Computed values

a free-standing (111) slab of monoclinic (P21/c) ZrO2 with 4 cation layers (before adsorption) was studied in r2SCAN+rVV10 (remark: not checked against measurements), where its surface stress along the cell's 7.33 Å edge (positive if tensile) equals 4.50 N/m, its surface stress perpendicular to the cell's 7.33 Å edge (positive if tensile) equals 2.00 N/m and its magnitude of the shear surface stress along the cell's 7.33 Å edge equals 1.31 N/m.